{"formula": "Ag5Zn8", "sg": "I-43m", "case": "-3% uniaxial strain along [111]", "experimental value": "unstrained Ag5Zn8 (γ, cI52, I-43m): a = 9.34 Å", "xc": "DFT (PBEsol)", "length of lattice vector a [angstrom]": 9.201, "calculated density [g/cm^3]": 9.070, "avg. NN distance r_NN [angstrom]": 2.604, "smallest first-neighbour distance of zinc [angstrom]": 2.542, "first-shell Zn bond distance (max.) [angstrom]": 2.946, "average Poisson strain [%]": 1.049}
{"formula": "Li2ClI", "sg": "R-3m", "xc": "DFT (PBE)", "calculated E_g (direct) [eV]": 3.394}
{"formula": "InAlSb2", "sg": "P-4m2", "case": "(001) plane strained biaxially by +1.5%", "xc": "PET-OMat-S (machine-learned potential)", "V/N [A^3/atom]": 33.7}
{"formula": "Ga6InAlN8", "sg": "P-42m", "case": "(001) plane strained biaxially by -0.5%", "xc": "GFN1-xTB (tight binding)", "V/N [A^3/atom]": 13.2}
{"formula": "Nb2GeSn", "sg": "P-6m2", "xc": "PET-MAD-S 1.6 (machine-learned potential)", "G_H [GPa]": 57.64, "VRH-averaged elastic modulus E [GPa]": 152.6, "Hill-averaged Poisson ratio": 0.323}
{"formula": "HfWO5", "sg": "Pm", "xc": "DFT (r2SCAN)", "remark": "doubtful: it includes the strain energy of another functional's geometry", "ΔH_f [eV per atom]": -2.86}
{"formula": "Fe2CoPd", "sg": "P4/mmm", "case": "-3.6% (001) biaxial strain, out-of-plane dimension fixed", "xc": "PET-OMat-S (machine-learned potential)", "strain energy [meV atom⁻¹]": 33.00, "average in-plane stress (tensile positive) [GPa]": -4.027}
{"formula": "Ba2AlTaO6", "sg": "Fm-3m", "case": "started as C2/m", "xc": "DFT (PBEsol)", "V/N [A^3/atom]": 12.5}